Computed values

[PBEsol on HSE06 geometries] wurtzite AlN in P63mc, B on Al's site next to Be on Al's site, charge 0, spin 1/2, about C1 symmetry: integrated spin density summed over all Al sites = 0.03 electrons, integrated spin density summed over all B sites = -0.01 electrons, integrated spin density summed over all Be sites = 0.01 electrons, integrated spin density summed over all N sites = 0.97 electrons
[DD-PBE0 on HSE06 geometries] θ-Al2O3 in C2/m, N on O's site next to N on O's site, charge -1, spin 1/2, on the O site with 3 Al at a mean 1.79 Å and the O site with 3 Al at a mean 1.79 Å, about C2h symmetry (remark: this charge is never the stable one): integrated spin density summed over all Al sites = 0.01 electrons, integrated spin density summed over all N sites = 0.95 electrons, integrated spin density summed over all O sites = 0.04 electrons